Computed values

gaseous SrF2, name: strontium difluoride by binary-encounter-Bethe (BEB) theory on Hartree-Fock orbitals with an ωB97M-V threshold (remark: not checked against measurements) -> maximum total electron ionization cross section σ_max 5.64 Å², electron energy E_max at peak ionization cross section 92 eV
gaseous Hf(SiH3)(OMe)3, name: trimethoxo(silyl)hafnium by binary-encounter-Bethe (BEB) theory on Hartree-Fock orbitals with an ωB97M-V threshold (remark: not checked against measurements; Hartree-Fock's electronic state may differ from DFT's) -> maximum total electron ionization cross section σ_max 20.9 Å², electron energy E_max at peak ionization cross section 78 eV
gaseous HfCl3(NCO), name: trichloro(isocyanato)hafnium by binary-encounter-Bethe (BEB) theory on Hartree-Fock orbitals with an ωB97M-V threshold (remark: not checked against measurements; Hartree-Fock's electronic state may differ from DFT's) -> maximum total electron ionization cross section σ_max 15.9 Å², electron energy E_max at peak ionization cross section 79 eV
gaseous TeI2, name: tellurium diiodide by binary-encounter-Bethe (BEB) theory on Hartree-Fock orbitals with an ωB97M-V threshold (remark: not checked against measurements) -> maximum total electron ionization cross section σ_max 15.6 Å², electron energy E_max at peak ionization cross section 52 eV
gaseous Co(EtCp)H, name: (ethylcyclopentadienyl)hydridocobalt by binary-encounter-Bethe (BEB) theory on Hartree-Fock orbitals with an ωB97M-V threshold (remark: not checked against measurements; its ionization threshold is unsure; Hartree-Fock's electronic state may differ from DFT's) -> maximum total electron ionization cross section σ_max 18.6 Å², electron energy E_max at peak ionization cross section 78 eV
gaseous RhS, name: rhodium monosulfide by binary-encounter-Bethe (BEB) theory on Hartree-Fock orbitals with an ωB97M-V threshold (remark: not checked against measurements; Hartree-Fock's electronic state may differ from DFT's) -> maximum total electron ionization cross section σ_max 9.38 Å², electron energy E_max at peak ionization cross section 66 eV
gaseous MoH2F2, name: difluorodihydridomolybdenum by binary-encounter-Bethe (BEB) theory on Hartree-Fock orbitals with an ωB97M-V threshold (remark: not checked against measurements; Hartree-Fock's electronic state may differ from DFT's; a ground state's spin is unsure) -> maximum total electron ionization cross section σ_max 6.80 Å², electron energy E_max at peak ionization cross section 97 eV
gaseous SiF3(NEt2), name: (diethylamino)trifluorosilane by binary-encounter-Bethe (BEB) theory on Hartree-Fock orbitals with an ωB97M-V threshold (remark: not checked against measurements) -> maximum total electron ionization cross section σ_max 16.6 Å², electron energy E_max at peak ionization cross section 90 eV
gaseous CH2Cl2, name: dichloromethane by binary-encounter-Bethe (BEB) theory on Hartree-Fock orbitals with an ωB97M-V threshold -> maximum total electron ionization cross section σ_max 8.90 Å²
gaseous RuHF2, name: difluorohydridoruthenium by binary-encounter-Bethe (BEB) theory on Hartree-Fock orbitals with an ωB97M-V threshold (remark: not checked against measurements; Hartree-Fock's electronic state may differ from DFT's) -> maximum total electron ionization cross section σ_max 6.53 Å², electron energy E_max at peak ionization cross section 106 eV
gaseous Sc(OH)3, name: trihydroxoscandium by binary-encounter-Bethe (BEB) theory on Hartree-Fock orbitals with an ωB97M-V threshold (remark: not checked against measurements; Hartree-Fock's electronic state may differ from DFT's) -> maximum total electron ionization cross section σ_max 8.78 Å², electron energy E_max at peak ionization cross section 93 eV
gaseous TaO(OH), name: hydroxooxotantalum by binary-encounter-Bethe (BEB) theory on Hartree-Fock orbitals with an ωB97M-V threshold (remark: not checked against measurements; Hartree-Fock's electronic state may differ from DFT's; spin-contaminated) -> maximum total electron ionization cross section σ_max 7.95 Å², electron energy E_max at peak ionization cross section 77 eV
gaseous TeBr(NH2), name: amidobromotellurium by binary-encounter-Bethe (BEB) theory on Hartree-Fock orbitals with an ωB97M-V threshold (remark: not checked against measurements) -> maximum total electron ionization cross section σ_max 11.5 Å², electron energy E_max at peak ionization cross section 61 eV
gaseous InFCl, name: chlorofluoroindium by binary-encounter-Bethe (BEB) theory on Hartree-Fock orbitals with an ωB97M-V threshold (remark: not checked against measurements) -> maximum total electron ionization cross section σ_max 7.66 Å², electron energy E_max at peak ionization cross section 84 eV
gaseous GeH(OH), name: hydrido(hydroxo)germanium by binary-encounter-Bethe (BEB) theory on Hartree-Fock orbitals with an ωB97M-V threshold (remark: not checked against measurements) -> maximum total electron ionization cross section σ_max 5.68 Å², electron energy E_max at peak ionization cross section 68 eV
gaseous AlMe(OSiH3), name: methyl(siloxo)aluminium by binary-encounter-Bethe (BEB) theory on Hartree-Fock orbitals with an ωB97M-V threshold (remark: not checked against measurements) -> maximum total electron ionization cross section σ_max 11.4 Å², electron energy E_max at peak ionization cross section 68 eV